{"formula": "Li2SnO3", "sg": "Cmmm", "xc": "HSE", "remark": "without LO-TO splitting", "top zone-centre optical mode [1/cm]": 640}
{"formula": "TaVNi6", "sg": "#65", "case": "under uniaxial strain of +2% in the [100] direction", "xc": "PET-OMAD-S (machine-learned potential)", "remark": "without LO-TO splitting", "top zone-centre optical mode [1/cm]": 272}
{"formula": "Sc3GaO", "sg": "#221", "case": "in the unit cell of Sc3AlO", "xc": "GGA-PBEsol", "remark": "without LO-TO splitting", "top zone-centre optical mode [1/cm]": 509}
{"formula": "KRbCdZn2Se4", "sg": "#8", "xc": "SevenNet-l3i5+D3(BJ) (machine-learned potential)", "remark": "without LO-TO splitting", "top zone-centre optical mode [1/cm]": 222}
{"formula": "NiFe2ZnN", "sg": "P4/mmm", "xc": "GGA-PBEsol", "remark": "without LO-TO splitting", "top zone-centre optical mode [1/cm]": 653}
{"formula": "CaAl2S4", "sg": "#166", "case": "+3% [1-100]/[0001] shear strain", "xc": "vdW-DF3-opt2", "remark": "without LO-TO splitting", "top zone-centre optical mode [1/cm]": 575}
{"formula": "MgZnGe2P4", "sg": "#82", "case": "in the unit cell of MgCdGe2P4", "xc": "r²SCAN", "remark": "without LO-TO splitting", "top zone-centre optical mode [1/cm]": 373}
{"formula": "AgCdVSO3", "sg": "#1", "case": "in the unit cell of AgZnVSO3", "xc": "GGA-PBEsol", "remark": "without LO-TO splitting", "top zone-centre optical mode [1/cm]": 848}